DFT results

According to ωB97X-D3(BJ), the transition state for the gas-phase protolysis reaction SiH₄ + HI → SiH₃I + H₂ (along the singlet reaction coordinate) has a forming H–H bond length of 0.88 angstrom and a Mayer bond order of the forming H-H bond of 0.48.
According to ωB97X-D3(BJ), the gas-phase addition reaction of WO₂Cl₂ with H₂ giving W(OH)₂Cl₂ has a product-state d_H–H of the scissile bond after cleavage of 4.25 angstrom, a MBO(H···H) in the product, broken bond of 0.00, a distance between the newly bonded H and O atoms in the product of 0.97 angstrom, a Mayer bond order of the product's new hydrogen–oxygen bond of 0.94 and a Hirshfeld charge on W in the product of 0.62 e.
At the ωB97X-D3(BJ) level, the transition state of the gas-phase oxidative addition Rh(acac) + H2 → RhH2(acac) (singlet path, step 2 of 2; acac: acetylacetonate) shows a length of the H-H bond cleaved in the reaction of 1.24 angstrom, a Mayer bond order of the breaking H–H bond of 0.25, a rhodium–hydrogen distance of the shorter bond formed during the reaction of 1.54 angstrom, a MBO of the shorter Rh–H bond formed by the reaction of 0.74, a Rh···H separation for the longer bond made in the reaction of 1.56 angstrom and a Mayer BO of the longer Rh-H bond created by the reaction of 0.72.
At the ωB97X-D3(BJ) level, the transition state for the gas-phase protolysis reaction GeH₄ + HCOOH → GeH₃OCHO + H₂ (along the singlet reaction coordinate) shows a forming H–H bond length of 0.93 angstrom and a Mayer bond order of the forming H-H bond of 0.54.
According to ωB97X-D3(BJ), the gas-phase abstraction Co(tmeda)Cl2 + H → Co(CH3N(CH3)CH2CHN(CH3)CH3)Cl2 + H2 (tmeda: tetramethylethylenediamine) has a r(H-H) for the newly formed bond in product 2 of 0.76 angstrom and a Mayer bond order (MBO) of the H–H bond formed in the second product of 1.00.
According to ωB97X-D3(BJ), the transition state of the gas-phase addition MoO2(acac)2 + H2 → Mo(acac)2(OH)2 (singlet path; acac: acetylacetonate) has a length of the H-H bond being cleaved of 1.05 angstrom, a Mayer bond order of the breaking H-H bond of 0.46, a forming H–O bond length of 1.30 angstrom and a Mayer bond order of the developing hydrogen–oxygen bond of 0.42.